* chlorine incorporated in place of oxygen in a low-density amorphous InGaZnO₄ network (mass density 4.75 g/cm³), charge -1, as a chloride ion, with two electrons trapped near it, with Cl bonded to Zn at 2.43 Å, In at 2.64 Å, Zn at 2.70 Å: r²SCAN (remark: a learned potential made the glass; in a larger cell the conduction band may take its electrons) wavenumber of the highest harmonic normal mode of the defect in a frozen host 233 1/cm, AIM charge q(Cl) of that atom -0.69 e